Calculated properties

crystal; system; functional; remark; result
α-cristobalite SiO₂(101) surface with 4.9 single silanol groups per nm²; band of the O-H stretch of weakly hydrogen-bonded OH bonded to Si (3 modes per cell) at the reacting site before the step O-H* + Si(nPr)(OMe)3 → O-Si(nPr)(OMe)2* + MeOH, 1.6 nm² cell; rev-vdW-DF2; not checked against measurements; out-of-plane IR intensity per cell 50 km/mol
clean Si(001)-2×1; "band of the Si-P stretch of PH2 bonded to Si (mixed with the motion of the slab's own bonds; one mode per cell) at the reacting site after the step PH3(g) → PH2* + H* (at the two atoms of one dimer (bare Si and bare Si)), 2.4 nm² cell"; PBEsol; "not checked against measurements; the product may have lower forms; rough, from few k-points"; I_IR per cell (in-plane, x + y) 11 km/mol